Computed values

Na4BaTe2 [R-3m]; r²SCAN+rVV10; photon-energy span of the optically clear window above the lowest-lying plasmon mode: 1.44 eV; hyperbolic window width ΔE: 0.93 eV; chroma √(a*² + b*²): 14; lightness in CIE L*a*b* colour space: 52; a* (+ red, − green): -7; CIE b*: -12
KPb2SbTe4 [R-3m]; r²SCAN+rVV10; enthalpy of formation: -0.55 eV per atom
Mg3BiN [Pm-3m]; r²SCAN+rVV10; average volume per atom: 16.9 Å³/atom
brizziite (NaSbO3); r²SCAN, averaged at 300 K; avg. mh*: 9.94 mₑ
TlTaF6 [R-3]; HSE06; net magnetization: 0.00 Bohr magnetons per atom
BiAsTe2Se [R3m]; HSE06; computed minimum direct band gap: 0.89 eV
Ga3SbP2 [Imm2]; HSE06; net magnetization: 0.00 Bohr magnetons per atom
ThCu2As2 [P-3m1]; HSE06; average volume per atom: 20.0 Å³/atom
Ag2Te3Se [P-3m1]; r²SCAN+rVV10; hyperbolic window width ΔE: 0.00 eV; chroma √(a*² + b*²): 2; lightness in CIE L*a*b* colour space: 91; a* (+ red, − green): 0.00; CIE b*: -2; minimum principal-axis plasma energy ħω_p,min: 2.76 eV
NiTe2 [C2/c]; r²SCAN, of the electrons alone, at long wavelengths; birefringence: 1.053; refr. index: 4.702
YBr4O2(ClO2) [P-1]; r²SCAN+rVV10; enthalpy of formation: -0.80 eV per atom
La4AsO4I [P4/mmm]; HSE06; computed minimum direct band gap: 0.70 eV